First-principles data

Ga2PAs [No. 8], ε_biax = -3% in the (100) plane / GLLB-SC / harmonic average of the effective mass of holes over crystal directions: 0.214 mₑ
Ag2PbGeTe4 [Ama2] / TPSS (remark: doubtful) / harmonic average of the effective mass of holes over crystal directions: 0.197 mₑ
Ag3YBr6 [No. 225] / r2SCAN meta-GGA / harmonic average of the effective mass of holes over crystal directions: 0.650 mₑ
Se [No. 152], ε_biax = -0.75% in the (0001) plane / DFT-LDA (remark: doubtful: the gap is so narrow that the bands may be inverted) / harmonic average of the effective mass of holes over crystal directions: 0.179 mₑ [measured: unstrained Se (trigonal, P3121): hole mass 1.4 m_e (density-of-states)]
AlB5N4P2 [No. 8] / DFT-LDA (remark: doubtful) / harmonic average of the effective mass of holes over crystal directions: 0.443 mₑ
InGaO3 [No. 12], at the lattice parameters of InAlO3 / DFT (PBEsol) (remark: doubtful) / harmonic average of the effective mass of holes over crystal directions: 2.381 mₑ
SnGeSiO6 [No. 3] / DFT (PBE) (remark: doubtful) / harmonic average of the effective mass of holes over crystal directions: 2.894 mₑ
Ge3Si3N8 [No. 5] / DFT (PBEsol) (remark: doubtful) / harmonic average of the effective mass of holes over crystal directions: 1.400 mₑ
KLaTiO4 [P4/nmm] / DFT-LDA / harmonic average of the effective mass of holes over crystal directions: 3.988 mₑ
InGaP2 [No. 156], ε_biax = -1.5% in the (10-10) plane / DFT (PBE) / harmonic average of the effective mass of holes over crystal directions: 0.176 mₑ / energy relative to the unstrained structure: 4.813 meV/atom / mean biaxial stress (tension positive): -2.144 GPa
W3S5Se, nanosheet, uniaxially strained by +2.25% along a shortest lattice vector / GLLB-SC / harmonic average of the effective mass of holes over crystal directions: 1.863 mₑ
NaAg4Br5 [No. 12] / DFT (PBE) / harmonic average of the effective mass of holes over crystal directions: 0.756 mₑ
Cs2SnClI5 [No. 107] / r2SCAN+D3(BJ) (remark: doubtful) / harmonic average of the effective mass of holes over crystal directions: 0.980 mₑ
HfZrO4 [No. 115], +1.6% axial strain along [110] at fixed cross-section / r2SCAN meta-GGA (remark: doubtful) / harmonic average of the effective mass of holes over crystal directions: 1.543 mₑ
SnSi2C3 [No. 119], ε_biax = -1.2% in the (001) plane / SCAN / harmonic average of the effective mass of holes over crystal directions: 0.429 mₑ / energy relative to the unstrained structure: 4.128 meV/atom / mean biaxial stress (tension positive): -4.613 GPa
MgZn6O7 [No. 12], uniaxially strained by +2.4% along [010] / r2SCAN meta-GGA (remark: doubtful) / harmonic average of the effective mass of holes over crystal directions: 0.954 mₑ
HfNbNO3 [No. 4], -1.5% equibiaxial strain in (001), other strain components zero / r2SCAN meta-GGA / harmonic average of the effective mass of holes over crystal directions: 1.538 mₑ / energy relative to the unstrained structure: 9.971 meV/atom / mean biaxial stress (tension positive): -9.418 GPa
Sr2SnZrO6 [No. 123] / DFT (PBE) (remark: doubtful) / harmonic average of the effective mass of holes over crystal directions: 1.374 mₑ
HfSn2SiO8 [No. 47], ε_biax = -2% in the (001) plane / r2SCAN meta-GGA / harmonic average of the effective mass of holes over crystal directions: 2.084 mₑ / energy relative to the unstrained structure: 19.76 meV/atom / mean biaxial stress (tension positive): -14.27 GPa
Al3B4N7 [No. 8] / r2SCAN+rVV10 / harmonic average of the effective mass of holes over crystal directions: 1.297 mₑ
brookite TiO2, uniaxially strained by +3% along [010] / vdW-DF-C09 / harmonic average of the effective mass of holes over crystal directions: 1.439 mₑ [measured: unstrained TiO2 (anatase, I41/amd): hole mass 0.8 m_e (298 K)]
NiPtF6 [No. 148], ε_biax = +0.75% in the (0001) plane / DFT-LDA (remark: doubtful) / harmonic average of the effective mass of holes over crystal directions: 4.638 mₑ
GeSi5N8 [No. 82], ε_biax = +3% in the (100) plane / GFN1-xTB (tight binding) (remark: doubtful) / harmonic average of the effective mass of holes over crystal directions: 2.393 mₑ
InAlO3 [No. 167] / DFT (PBEsol) / harmonic average of the effective mass of holes over crystal directions: 1.959 mₑ / VRH shear modulus G: 76.41 GPa / aggregate Young's modulus Y (VRH): 202.9 GPa / single-crystal elastic constant C13: 95.46 GPa / single-crystal elastic constant C33: 304.4 GPa
ScBiAl2O6 [R3], +0.8% uniaxial strain along [0001] / DFT (PBE) / harmonic average of the effective mass of holes over crystal directions: 1.731 mₑ / energy relative to the unstrained structure: 0.347 meV/atom / uniaxial stress (tension positive): 1.652 GPa
In4SeS3 [No. 1], ε_biax = +0.75% in the (001) plane / PBE+D3(BJ) / harmonic average of the effective mass of holes over crystal directions: 0.310 mₑ / energy relative to the unstrained structure: 0.455 meV/atom / mean biaxial stress (tension positive): 0.447 GPa
InHgAsS3 [Cc] / DFT (PBEsol) / harmonic average of the effective mass of holes over crystal directions: 0.574 mₑ
CdHgZn6S8 [P3m1] / GLLB-SC / harmonic average of the effective mass of holes over crystal directions: 0.601 mₑ
GaLu3O6 [R3] / r2SCAN meta-GGA (remark: doubtful) / harmonic average of the effective mass of holes over crystal directions: 1.292 mₑ
Mg3P2 [No. 164] / DFT (PBEsol) / harmonic average of the effective mass of holes over crystal directions: 0.297 mₑ / VRH shear modulus G: 30.16 GPa / aggregate Young's modulus Y (VRH): 78.24 GPa / single-crystal elastic constant C11: 118.0 GPa / single-crystal elastic constant C12: 55.68 GPa
SnGeO4 [No. 31] / DFT (PBEsol) / harmonic average of the effective mass of holes over crystal directions: 1.432 mₑ
PbZnSSe [No. 156], pressure: 2 GPa / WC / harmonic average of the effective mass of holes over crystal directions: 0.652 mₑ